Calculated properties

1. Bi8Te3 in R-3m: r²SCAN+rVV10 modulus of rigidity (G) 19.6 GPa, E 49.5 GPa, Poisson's ratio σ 0.27, calculated density 8.85 g/cm3, bulk modulus 33.1 GPa, universal anisotropic index 2.4
2. lanthanum magnesium platinum germanide (La2MgPt3Ge4) in P-4m2, #115: r2SCAN modulus of rigidity (G) 48.3 GPa, E 127 GPa, Poisson's ratio σ 0.32, calculated density 9.81 g/cm3, bulk modulus 117 GPa, universal anisotropic index 0.32
3. C12H28N6NiS2 in P-1, #2: r²SCAN+rVV10 modulus of rigidity (G) 5.6 GPa, E 14.5 GPa, Poisson's ratio σ 0.30, calculated density 1.51 g/cm3, bulk modulus 11.4 GPa, universal anisotropic index 1.8
4. niobium copper germanide (NbCuGe) in P4/nmm, #129: r2SCAN modulus of rigidity (G) 83.1 GPa, E 216 GPa, Poisson's ratio σ 0.30, calculated density 8.61 g/cm3, bulk modulus 178 GPa, universal anisotropic index 0.55